First-principles data

ωB97M(2) with measured sublimation enthalpies run on reaction Ir(CH2CHCHCH2)Cp(g) + 5/8 CH3OH(g) → Ir(s) + 9/4 CH2CHCHCH2(g) + 5/8 CO(g) (remark: the same calculation in ωB97M-V missed its lab check) finished: ΔH_298K for the reaction = 1.27 eV
ωB97M-V with measured sublimation enthalpies run on reaction 1/2 [RhCl(CO)2]2(g) + 1/4 [AlH(CH3)2]2(g) → Rh(s) + 1/2 Al(CH3)Cl2(g) + 2 CO(g) + 1/2 CH4(g) (remark: this method missed its lab check) finished: ΔH_298K for the reaction = -0.75 eV
ωB97M(2) with measured sublimation enthalpies run on reaction Mo((CH3)3CN)2(N(CH3)2)2(g) + 6 H2(g) → Mo(s) + 2 CH3NCH2(g) + N2(g) + 8 CH4(g) (remark: the same calculation in ωB97M-V missed its lab check) finished: ΔH_298K for the reaction = -3.51 eV
ωB97M-V with measured sublimation enthalpies run on reaction Ru(tmm)(CO)3(g) + 4 NH3(g) → Ru(s) + 4 HCN(g) + 3 CO(g) + 7 H2(g), tmm: trimethylenemethane (remark: this method missed its lab check) finished: ΔH_298K for the reaction = 8.01 eV
CCSD(T) with measured sublimation enthalpies and rev-vdW-DF2's formation energy of the solid run on the reaction Ni(dmap)2(g) + 2 SiH4(g) → NiSi2(s) + CH3N(CH3)CH2C(CH3)O(g) + CH3NCH2(g) + 3/2 C2H2(g) + 11/2 H2(g) + H2O(g), dmap: 1-dimethylamino-2-propoxide finished: ΔH_298K for the reaction = 3.57 eV
ωB97M-V with measured sublimation enthalpies and rev-vdW-DF2's formation energy of the solid run on the reaction Ru(acac)3(g) + 2 SiH3Cl(g) → RuSi(s) + 3 CH3CHO(g) + 2 CH3CCH(g) + SiCl2(g) + 3 CO(g) + 7/2 H2(g), acac: acetylacetonate (remark: this method missed its lab check) finished: ΔH_298K for the reaction = 6.30 eV
CCSD(T) with measured sublimation enthalpies and rev-vdW-DF2's formation energy of the solid run on reaction Ti(N(CH3)2)3Cp(g) + 4 Al(CH3)3(g) + 9/2 H2(g) → Al3Ti(s) + AlCp(g) + 3 CH3NCH2(g) + 12 CH4(g) finished: ΔH_298K for the reaction = -2.32 eV
ωB97M-V with measured sublimation enthalpies and rev-vdW-DF2's formation energy of the solid run on reaction Co(iPr-amd)2(g) + 2/3 Si3H8(g) → CoSi2(s) + 2 CH3CCH(g) + 4 CH3CN(g) + C2H4(g) + 23/3 H2(g), iPr-amd: N,N'-diisopropylacetamidinate (remark: this method missed its lab check) finished: ΔH_298K for the reaction = 7.28 eV
ωB97M-V with measured sublimation enthalpies and rev-vdW-DF2's formation energy of the solid run on the reaction 3 Al(CH3CH(CH2)CH3)3(g) + TaCp(CO)4(g) → Al3Ta(s) + CpH(g) + 4 CH3CH(CH3)CH3(g) + 5 CH3C(CH2)CH3(g) + 4 CO(g) (remark: this method missed its lab check) finished: ΔH_298K for the reaction = 1.96 eV